1. oxygen vacancy (V_O) in low-density amorphous InGaZnO4 (ρ = 4.75 g/cm³), E_F at CBM, ½O2 as reference state, 168-atom structure no. 5: DFT-HSE06 (remark: a learned potential made the glass; not checked against measurements) site-minimum formation energy, charge +2 3.12 eV, site-minimum formation energy, charge 0 2.59 eV